Computed values

We ran r2SCAN on HSE06 geometries on Mo on C's site in C (Fd-3m) (charge +1, spin 1/2, about C2v symmetry, nucleus: C with 3 C at 1.50 to 1.52 Å and 1 Mo at 1.85 Å, 1.85 Å from the atom with the most spin, mean of 2 alike) (remark: in a test radical the isotropic part was over 25% off the all-electron value) and found that its ¹³C isotropic hyperfine parameter a<sub>iso</sub> is -12.1 MHz and its anisotropic ¹³C HFC A<sub>aniso</sub> (A∥ = A<sub>iso</sub> + 2A_aniso) is -0.95 MHz.
When Pt at an interstitial site in 4H-SiC (4H polytype, charge -1, spin 1/2, about C1 symmetry, nucleus: C with 4 Si at 1.81 to 1.89 Å, 1.81 Å from the atom with the most spin) is calculated with DD-PBE0 on HSE06 geometries, the ¹³C isotropic hyperfine parameter a<sub>iso</sub> is 29.7 MHz, the anisotropic ¹³C HFC A<sub>aniso</sub> (A∥ = A<sub>iso</sub> + 2A_aniso) is 4.09 MHz and the Voronoi atomic spin population ρ is 0.044 electrons.